r²SCAN+rVV10 with HSE06 band edges predicts that a film of rhombohedral NaErS2 (10-14) on cubic ZnS (110) (remark: 4f levels left out) has a valence band discontinuity ΔEv (positive if higher in NaErS2) of -0.455 eV and a conduction band discontinuity ΔEc (positive if higher in NaErS2) of -0.721 eV.
r²SCAN+rVV10 with HSE06 band edges gives F-43m CdS(110) on F-43m InP(110) a valence band discontinuity ΔEv (positive if higher in CdS) of -0.870 eV and a conduction band discontinuity ΔEc (positive if higher in CdS) of -0.142 eV. Measurements on the interface of CdS with InP find a conduction band offset of 0.56 eV (in size, p-InP on N-CdS, C-V intercept). Measurements on the interface of InP with CdS find a valence band offset of 0.77 eV (in size, (100) face, crystalline CdS on InP(100), photoemission).
r²SCAN+rVV10 with HSE06 band edges predicts that a film of cubic SrF2 (110) on cubic Mg3NF3 (100) has a valence band discontinuity ΔEv (positive if higher in SrF2) of -4.19 eV and a conduction band discontinuity ΔEc (positive if higher in SrF2) of -0.597 eV.
r²SCAN+rVV10 with HSE06 band edges gives P4/nmm BiOF(001) on P4/nmm WO3(001) a valence band discontinuity ΔEv (positive if higher in BiOF) of 1.25 eV and a conduction band discontinuity ΔEc (positive if higher in BiOF) of 3.79 eV.
r²SCAN+rVV10 with HSE06 band edges predicts that a film of rhombohedral Al2O3 (0001) on zinc-blende ZnTe (110) has a valence band discontinuity ΔEv (positive if higher in Al2O3) of -3.17 eV and a conduction band discontinuity ΔEc (positive if higher in Al2O3) of 2.99 eV.
r²SCAN+rVV10 with HSE06 band edges gives a film of α-Mg3Sb2 (10-11) on trigonal B2O3 (01-11) a valence band discontinuity ΔEv (positive if higher in Mg3Sb2) of 5.98 eV and a conduction band discontinuity ΔEc (positive if higher in Mg3Sb2) of -2.02 eV.
r²SCAN+rVV10 with HSE06 band edges gives Pm-3m KMgF3(100) on Pnma CaZrO3(010) a valence band discontinuity ΔEv (positive if higher in KMgF3) of -3.36 eV and a conduction band discontinuity ΔEc (positive if higher in KMgF3) of 0.806 eV.
r²SCAN+rVV10 with HSE06 band edges gives F-43m AgI(110) on Fm-3m NaH(100) a valence band discontinuity ΔEv (positive if higher in AgI) of 0.854 eV and a conduction band discontinuity ΔEc (positive if higher in AgI) of -1.77 eV.
r²SCAN+rVV10 with HSE06 band edges gives a film of cubic Cu3VS4 (110) on cubic Mg2Ge (110) a valence band discontinuity ΔEv (positive if higher in Cu3VS4) of -1.48 eV and a conduction band discontinuity ΔEc (positive if higher in Cu3VS4) of 0.101 eV.
r²SCAN+rVV10 with HSE06 band edges gives a film of trigonal SiO2 (10-10) on rhombohedral Al2O3 (01-12) a valence band discontinuity ΔEv (positive if higher in SiO2) of -0.281 eV and a conduction band discontinuity ΔEc (positive if higher in SiO2) of -0.613 eV.
r²SCAN+rVV10 with HSE06 band edges predicts that a film of cubic AlP (110) on cubic Ho2O3 (110) (remark: 4f levels left out) has a valence band discontinuity ΔEv (positive if higher in AlP) of 3.05 eV and a conduction band discontinuity ΔEc (positive if higher in AlP) of -0.221 eV.
r²SCAN+rVV10 with HSE06 band edges gives a film of tetragonal MgF2 (100) on chalcopyrite CuBS2 (103) a valence band discontinuity ΔEv (positive if higher in MgF2) of -5.09 eV and a conduction band discontinuity ΔEc (positive if higher in MgF2) of 1.80 eV.